First-principles data

BeZn4S5 (I-4m2, no. 119), (100) slab, 7.4 Å thin film | hybrid DFT (HSE06) (remark: doubtful: it includes the strain energy of another functional's geometry) | specific surface energy 0.5 J/m^2
Mg2PdAl (P6_3/mmc, no. 194), (0001) slab, 12.9 Å thin film | EAM (force field) | specific surface energy 0.5 J/m^2
CoV (Pm-3m, no. 221), (110) slab, 6.1 Å thin film | DFT (PBEsol) | specific surface energy 2.4 J/m^2
YScO2 (R-3m, no. 166), (11-20) slab, 10.6 Å thin film | HSE12s (remark: doubtful: it includes the strain energy of another functional's geometry) | specific surface energy 1.1 J/m^2